Relaxed structures from a DFT study of C on O's site next to F on O's site in HfZrO4 (Pc); polar orthorhombic phase, Hf and Zr in alternate (001) planes, on the O site with 1 Hf and 2 Zr at a mean 2.11 Å and the O site with 2 Hf and 2 Zr at a mean 2.19 Å

They can include metastable forms, forms that only their symmetry keeps from distorting, and reference structures, such as a clean host or a free molecule. Many lattices were held, and may come from another functional. Learned potentials proposed many of the starting structures, and made any amorphous part.

A supercell with the defect (1 C, 1 F, 24 Hf, 94 O and 24 Zr atoms, net moment 1 μB), relaxed in HSE06:
144
Lattice="-5.2731 -10.1022 5.0861 -5.25 5.0511 -10.1482 5.2808 -5.0511 -10.1641" pbc="T T T"
Zr -0.128 -1.181 -17.768
O -1.382 -4.866 -16.487
O -1.381 0.185 -16.491
O -0.7 -2.194 -15.955
Hf -2.43 -6.221 -15.223
Hf 0.197 -3.859 -15.228
Hf -2.431 -1.169 -15.226
O -3.805 -5.234 -13.959
O -1.168 -4.874 -13.967
O -3.772 -0.145 -13.97
O -1.161 0.178 -13.967
O -4.542 -7.923 -13.417
O -1.905 -7.23 -13.426
O -4.532 -2.87 -13.444
O 0.725 -2.873 -13.434
O -1.905 -2.18 -13.428
Zr -2.772 -8.92 -12.68
Zr -5.403 -6.235 -12.673
Zr -0.144 -6.239 -12.687
Zr -2.772 -3.86 -12.687
Zr 2.495 -3.871 -12.687
Zr -0.135 -1.181 -12.686
Zr -2.772 1.191 -12.683
O -4.028 -10.284 -11.403
O -1.4 -9.929 -11.405
O -4.029 -5.227 -11.406
O 1.238 -5.238 -11.427
O -1.392 -4.872 -11.413
O 3.879 -4.865 -11.424
O -4.032 -0.169 -11.419
O -1.4 0.186 -11.415
O -3.337 -7.904 -10.872
O -0.71 -7.253 -10.885
O -5.955 -7.242 -10.858
O -3.34 -2.853 -10.877
O 1.923 -2.862 -10.883
O -5.985 -2.206 -10.857
O -0.71 -2.198 -10.871
O -3.357 2.216 -10.879
Hf 2.826 -6.236 -10.155
Hf 0.192 -3.88 -10.152
Hf -2.443 -1.174 -10.155
Hf -5.089 1.171 -10.164
Hf -2.442 -11.281 -10.14
Hf -5.066 -8.923 -10.138
Hf 0.187 -8.92 -10.13
Hf -2.441 -6.226 -10.147
Hf -5.069 -3.869 -10.142
O -3.809 -10.28 -8.875
O -1.185 -9.934 -8.882
O -3.81 -5.23 -8.881
O 1.444 -5.232 -8.905
O -6.433 -4.864 -8.871
O -1.187 -4.872 -8.885
O 4.079 -4.877 -8.9
O -3.83 -0.179 -8.897
O -6.452 0.18 -8.878
O -1.198 0.175 -8.897
O -1.911 -12.305 -8.356
O -1.917 -7.239 -8.365
O 3.347 -7.231 -8.361
O -4.562 2.18 -8.356
O -4.547 -7.921 -8.339
O 0.708 -7.929 -8.341
O -7.172 -7.225 -8.335
O -4.551 -2.868 -8.343
O 0.705 -2.878 -8.347
O -7.184 -2.168 -8.336
O -1.928 -2.172 -8.339
Zr -0.144 -11.287 -7.606
Zr -2.776 -8.91 -7.588
Zr 2.487 -8.915 -7.612
Zr -5.398 -6.236 -7.597
Zr -0.151 -6.238 -7.602
Zr -2.778 -3.867 -7.595
Zr 2.488 -3.873 -7.617
Zr -8.021 -3.847 -7.592
Zr -5.415 -1.185 -7.611
Zr -0.148 -1.189 -7.611
Zr -2.796 1.192 -7.636
O -1.419 0.208 -6.356
O -4.042 -10.29 -6.321
O 1.229 -10.285 -6.335
O -1.41 -9.936 -6.332
O -9.288 -5.213 -6.309
O -4.037 -5.21 -6.328
O 1.244 -5.25 -6.349
O -6.669 -4.869 -6.322
O -1.396 -4.872 -6.326
O -4.029 -0.178 -6.34
O -0.718 -12.301 -5.798
O -3.363 -7.915 -5.783
O 1.921 -7.908 -5.801
O -0.735 -7.278 -5.827
O -5.986 -7.244 -5.777
O -8.613 -2.849 -5.777
O -3.358 -2.831 -5.789
O 1.954 -2.833 -5.828
O -5.99 -2.2 -5.804
O -0.745 -2.168 -5.78
O -3.355 2.198 -5.807
Hf -2.475 -1.115 -5.156
Hf 0.18 -13.958 -5.055
Hf -2.447 -11.284 -5.065
Hf -5.081 -8.927 -5.061
Hf 0.184 -8.924 -5.071
Hf -7.712 -6.22 -5.061
Hf -5.096 -3.879 -5.075
Hf 0.194 -3.864 -5.094
Hf -2.438 -6.23 -5.017
O -3.832 -10.303 -3.801
O -1.19 -9.944 -3.812
O -3.95 -5.316 -3.805
O -9.103 -5.235 -3.797
O -6.495 -4.854 -3.8
C -1.272 -4.738 -3.783
O -3.808 -0.183 -3.822
O -1.178 0.109 -3.824
O -1.918 -12.296 -3.279
O -1.927 -7.306 -3.282
O -7.207 -7.226 -3.271
O -4.541 -2.869 -3.29
O 0.709 -2.802 -3.286
O -4.588 -7.962 -3.236
F -2.015 -2.091 -3.175
Zr -0.167 -6.232 -2.565
Zr -2.798 -8.943 -2.516
Zr -5.459 -6.263 -2.529
Zr -2.905 -3.991 -2.514
Zr -0.065 -1.136 -2.493
O -1.416 -9.93 -1.251
O -4.063 -10.291 -1.232
O -4.055 -5.262 -1.243
O -1.415 -4.869 -1.239
O -0.727 -2.193 -0.751
O -3.36 -7.916 -0.699
O -5.996 -7.256 -0.7
O -3.368 -2.859 -0.688
Hf -2.444 -11.282 0.018
Hf -5.083 -8.922 0.023
Hf -2.445 -6.239 0.014
O -3.801 -10.256 1.288
O -3.833 -5.235 1.274
O -4.57 -7.931 1.825
